First-principles data

formula & space group & case & method & remark & result \\
\hline
Ba2SnTiO6 & P4/mmm & +1% axial strain in the [100] direction & PET-OMat-S (machine-learned potential) & - & strain energy E_s 0.889 meV/atom; uniaxial stress σ (positive in tension) 2.022 GPa \\
Hg2SSe & P3m1 & -1% axial strain in the [0001] direction & vdW-DF & - & strain energy E_s 0.472 meV/atom; uniaxial stress σ (positive in tension) -0.520 GPa \\
In5P4As & I-4m2 & +1.5% equibiaxial strain in (001) & DFT-PBE & - & strain energy E_s 2.949 meV/atom; mean in-plane stress (negative in compression) 1.159 GPa \\
In4PAsSb2 & P3m1 & -0.75% equibiaxial strain in (0001) & MACE-MPA-0+D3(BJ) (machine-learned potential) & - & strain energy E_s 1.054 meV/atom; mean in-plane stress (negative in compression) -0.736 GPa \\
cubic cesium lead bromide & - & +1.5% equibiaxial strain in (001) & DFT-PBE & doubtful & strain energy E_s 2.592 meV/atom \\
GaAl7N8 & Pmm2 & +0.5% axial strain in the [001] direction & DFT-PBEsol & - & strain energy E_s 0.136 meV/atom; uniaxial stress σ (positive in tension) 0.877 GPa \\
Ga2AlAsSb2 & Imm2 & -1% equibiaxial strain in (001) & PET-MAD-S 1.6 (machine-learned potential) & - & strain energy E_s 1.416 meV/atom; mean in-plane stress (negative in compression) -0.874 GPa \\
K5CuSe3 & P-62m & +1.5% biaxial strain in the (0001) plane, other dimensions held & DFT-PBEsol & - & strain energy E_s 2.171 meV/atom; mean in-plane stress (negative in compression) 0.687 GPa \\
WMoN2 & Pmm2 & +2% equibiaxial strain in (010) & SevenNet-0 (machine-learned potential) & - & strain energy E_s 13.80 meV/atom; mean in-plane stress (negative in compression) 10.31 GPa \\
ScIn3B3 & R3m & +4.5% biaxial strain in the (0001) plane & PET-OMat-S (machine-learned potential) & - & strain energy E_s 32.15 meV/atom; mean in-plane stress (negative in compression) 4.102 GPa \\
rhombohedral indium monoselenide & - & +1.5% axial strain in the [11-20] direction & PBE+D3(BJ) & - & strain energy E_s 1.053 meV/atom; uniaxial stress σ (positive in tension) 0.761 GPa \\
K3Li3PAs & R3m & -0.8% equibiaxial strain in (0001) & PET-MAD-S 1.6 (machine-learned potential) & - & strain energy E_s 0.414 meV/atom; mean in-plane stress (negative in compression) -0.312 GPa \\
NiTi2S2Se2 & Cm & -2% axial strain in the [100] direction & PET-OMat-S (machine-learned potential) & - & strain energy E_s 2.478 meV/atom; uniaxial stress σ (positive in tension) -2.259 GPa \\
Pb2ZrTiO6 (PZT 50/50) & Pmm2 & +0.5% equibiaxial strain in (100) & DFT (LDA) & - & strain energy E_s 0.468 meV/atom; mean in-plane stress (negative in compression) 1.096 GPa \\
NiWMo2 & Cmm2 & -1.6% axial strain in the [100] direction & EAM (force field) & - & strain energy E_s 3.459 meV/atom; uniaxial stress σ (positive in tension) -4.570 GPa \\
GaAlO3 & P21 & ε = +1.5% along [100], all other strain components zero & DFT-PBEsol & - & strain energy E_s 0.857 meV/atom; uniaxial stress σ (positive in tension) 1.656 GPa \\
GeSi2N4 & Cc & -1.6% uniaxial strain along [010] & PET-MAD-S 1.6+D3(BJ) (machine-learned potential) & - & strain energy E_s 3.020 meV/atom; uniaxial stress σ (positive in tension) -5.953 GPa \\
zinc-blende CdTe & F-43m & -1% biaxial strain in the (001) plane & DFT-PBEsol & - & strain energy E_s 0.988 meV/atom; mean in-plane stress (negative in compression) -0.412 GPa \\
Ge5Si3 & P3m1 & +2.4% biaxial strain in the (0001) plane & DFT-r2SCAN & - & strain energy E_s 14.69 meV/atom; mean in-plane stress (negative in compression) 4.474 GPa \\
YRu3Si2 & P6/mmm & +3% biaxial strain in the (10-10) plane & PET-MAD-S 1.6 (machine-learned potential) & - & strain energy E_s 29.04 meV/atom; mean in-plane stress (negative in compression) 9.388 GPa \\
Dy2Hf2O7 & Fd-3m & +1.5% axial strain in the [110] direction & DFT-PBEsol & doubtful & strain energy E_s -10.56 meV/atom \\
FePdB2 & Amm2 & +1.2% equibiaxial strain in (001) & PET-OMat-S (machine-learned potential) & - & strain energy E_s 2.038 meV/atom; mean in-plane stress (negative in compression) 2.775 GPa \\
CuInSSe & R3m & -0.5% axial strain in the [11-20] direction & DFT-PBE & - & strain energy E_s 0.140 meV/atom; uniaxial stress σ (positive in tension) -0.324 GPa \\
WMo7N8 & P2/m & ε = +3% along [100], all other strain components zero & MACE-MPA-0 (machine-learned potential) & - & strain energy E_s 17.48 meV/atom; uniaxial stress σ (positive in tension) 17.92 GPa \\